DFT results

## orthorhombic Li₂MnS₂ (Ibam)
GGA-PBE results
mass density: 2.64 g cm⁻³
cohesive energy: 3.69 eV/atom

## Hf5Rh4Au2Sn6 (Cm)
r2SCAN meta-GGA results
mass density: 10.58 g cm⁻³
cohesive energy: 5.29 eV/atom
Fermi-level density of states: 0.666 per eV per atom

## tetragonal CaNi₂Ge₂ (I4/mmm)
r2SCAN meta-GGA results
mass density: 6.15 g cm⁻³
energy above the convex hull of competing phases: -43 meV atom⁻¹
cohesive energy: 4.39 eV/atom
Fermi-level density of states: 0.58 per eV per atom

## trigonal ZrTi₂S₆ (P3̄1m)
optB86b-vdW results
mass density: 3.49 g cm⁻³
energy above the convex hull of competing phases: 17 meV atom⁻¹

## orthorhombic RbAuSe (Pmma)
r2SCAN meta-GGA results
mass density: 6.16 g cm⁻³
energy above the convex hull of competing phases: 9 meV atom⁻¹
cohesive energy: 3.08 eV/atom

## VNi6Be (P4/mmm)
r2SCAN meta-GGA results
mass density: 8.31 g cm⁻³
energy above the convex hull of competing phases: 12 meV atom⁻¹
cohesive energy: 4.76 eV/atom
Fermi-level density of states: 0.54 per eV per atom

## Fe2Mo3N6 (Cm)
r2SCAN meta-GGA results
mass density: 7.06 g cm⁻³
energy above the convex hull of competing phases: 174 meV atom⁻¹
cohesive energy: 5.24 eV/atom

## VZn (Pm-3m)
GGA-PBE results
mass density: 6.84 g cm⁻³
energy above the convex hull of competing phases: 233 meV atom⁻¹
cohesive energy: 3.06 eV/atom
Fermi-level density of states: 1.36 per eV per atom

## DySCl (P21/c)
r2SCAN meta-GGA results
mass density: 5.19 g cm⁻³
energy above the convex hull of competing phases: -13 meV atom⁻¹

## NaGeCl3 (P213)
r2SCAN+rVV10 results
mass density: 2.57 g cm⁻³
energy above the convex hull of competing phases: 27 meV atom⁻¹
cohesive energy: 3.24 eV/atom

## cubic MoReOsAl (F4̄3m)
r2SCAN meta-GGA results
mass density: 14.31 g cm⁻³
energy above the convex hull of competing phases: 85 meV atom⁻¹
cohesive energy: 6.41 eV/atom
Fermi-level density of states: 0.369 per eV per atom

## monoclinic BaFeO₃ (C2/m)
r2SCAN+U results
mass density: 5.96 g cm⁻³
lab value: BaFeO3 (perovskite type): density = 6.303 g/cm³ (X-ray cell volume)

## orthorhombic Sc₃ZrSi₄ (Pmm2)
r2SCAN meta-GGA results
mass density: 3.91 g cm⁻³
energy above the convex hull of competing phases: 11 meV atom⁻¹
cohesive energy: 5.44 eV/atom
Fermi-level density of states: 0.50 per eV per atom

## B1 magnesium selenide
r2SCAN+rVV10 results
mass density: 4.23 g cm⁻³
energy above the convex hull of competing phases: -720 meV atom⁻¹
cohesive energy: 3.73 eV/atom
lab value: density = 4.2 g/cm³ (rock salt); MgSe (phase not stated): cohesive energy = 3.43 eV per atom (heats of formation)

## orthorhombic Li₂B₂S₅ (Cmcm)
r2SCAN meta-GGA results
mass density: 1.82 g cm⁻³
energy above the convex hull of competing phases: 7 meV atom⁻¹
cohesive energy: 4.19 eV/atom

## cubic HfCo₂Be (Fm3̄m)
r2SCAN meta-GGA results
mass density: 10.31 g cm⁻³
energy above the convex hull of competing phases: 152 meV atom⁻¹
cohesive energy: 5.10 eV/atom
Fermi-level density of states: 0.30 per eV per atom